LiCuO2 in C2/m was studied in r2SCAN+rVV10 (remark: without LO-TO splitting), where its highest optical phonon frequency at Γ equals 668 cm^-1. Within DFT (r2SCAN), Ba2NiZrO6 in Fm-3m (remark: without LO-TO splitting) is found to have a highest optical phonon frequency at Γ of 712 cm^-1. Within DFT (r2SCAN), Th₂(CN₂)N₂ in P6₃/mmc (remark: without LO-TO splitting) is found to have a highest optical phonon frequency at Γ of 2188 cm^-1.